First-principles data

[r²SCAN] B3C3N2 [P-6m2], neutral N monovacancy (V_N): net moment change per monovacancy (ΔM_vac) = 0.00 Bohr magnetons
[r²SCAN] Ag24GaSi7O32 [R3]: net magnetization = 0.13 μB/atom